Calculated properties

BaAg23CdNi7F48 [P-1] by r2SCAN+U => mass per unit volume 6.10 g cm⁻³, signed distance to the hull of all other phases (positive above) 31 meV per atom
orthorhombic TiBBi [Cmmm] by r2SCAN => mass per unit volume 7.83 g cm⁻³, signed distance to the hull of all other phases (positive above) 138 meV per atom, cohesive energy 4.89 eV/atom, density of states at the Fermi energy 0.33 per eV per atom
orthorhombic MnAuHg [Amm2] by r2SCAN => mass per unit volume 13.22 g cm⁻³, signed distance to the hull of all other phases (positive above) 88 meV per atom, cohesive energy 2.50 eV/atom, density of states at the Fermi energy 0.35 per eV per atom
SiC [P-3m1] by r2SCAN => mass per unit volume 3.12 g cm⁻³, signed distance to the hull of all other phases (positive above) 202 meV per atom, cohesive energy 6.24 eV/atom; vs measured: SiC (phase not stated): cohesive energy = 1180 kJ/mol; SiC (α (mainly 6H), P63mc): density = 3216 kg/m³, or 3.216 g/cm³ (ceramic, hot-pressed, Al-based sintering aid)
orthorhombic Cu2SbTe2 [Pnma] by r2SCAN => mass per unit volume 6.23 g cm⁻³, signed distance to the hull of all other phases (positive above) 12 meV per atom, cohesive energy 3.05 eV/atom, density of states at the Fermi energy 0.50 per eV per atom
cubic HfPd2Zn [Fm-3m] by r2SCAN => mass per unit volume 11.84 g cm⁻³, signed distance to the hull of all other phases (positive above) 21 meV per atom, cohesive energy 4.69 eV/atom, density of states at the Fermi energy 0.49 per eV per atom
monoclinic pentacopper silicide [P2_1] by r2SCAN => mass per unit volume 8.19 g cm⁻³, signed distance to the hull of all other phases (positive above) -3 meV per atom, cohesive energy 4.09 eV/atom, density of states at the Fermi energy 0.20 per eV per atom; vs measured: Cu5Si (γ, β-Mn type, P4132): density = 7.94 g/cm³
tetragonal LiCuZnSiS4 [P-42_1m] by r2SCAN => mass per unit volume 3.26 g cm⁻³, signed distance to the hull of all other phases (positive above) 21 meV per atom, cohesive energy 3.84 eV/atom